Computed values

C<sub>18</sub>H<sub>12</sub>N<sub>4</sub> in P-1, #2, at 2 GPa; rVV10; mean electron mass: 0.77 electron masses
Pb3Mg2Se5 in R-3m; r2SCAN; mean electron mass: 0.31 electron masses
CaS<sub>2</sub>O<sub>5</sub> in C2/c, #15, on the lattice of CaSe2O5; r2SCAN; mean electron mass: 2.06 electron masses
Ca3ZnO4 in Amm2; r2SCAN; mean electron mass: 0.41 electron masses
Ca<sub>3</sub>Y<sub>2</sub>MoO<sub>9</sub> in P-3m1, #164; revTPSS (remark: doubtful); mean electron mass: 0.80 electron masses
low cristobalite (silica); PBEsol; mean electron mass: 0.55 electron masses [experiment: SiO2 (amorphous): electron mass 0.5 m_e (film, tunnelling effective mass, thermally grown thin oxide, Fowler-Nordheim tunnelling)]
Rn in Fm-3m, #225; HSE03; mean electron mass: 0.37 electron masses
KInBr<sub>3</sub> in R3, #146; r2SCAN+D3(BJ); mean electron mass: 0.53 electron masses